Calculated properties

orthorhombic titanium disilicide (Fddd), C54-type, b < a < c setting, uniaxial deformation normal to the (010) plane, zero transverse strain; r²SCAN; small-strain longitudinal modulus 338 GPa